When Ba1 F1 Ge2 (P4/nmm) is calculated with PBEsol, the magnetization M is 0.00 μB per atom. We ran HSE06 on As1 O3 Tl1 (R-3) and found that its computed energy gap is 3.05 eV. We ran r²SCAN on Ba1 Cu2 Ga1 (P6_3/mmc) and found that its V/N is 22.5 A^3/atom. When TiNbCN (P4/mmm) is calculated with r²SCAN, the crystallographic density Dx is 6.63 g/cc, the formation energy ΔEcp relative to the most competing phases is 67 meV per atom, the cohesion energy is 7.10 eV per atom and the electronic density of states at the Fermi level N(EF) is 0.38 per eV per atom.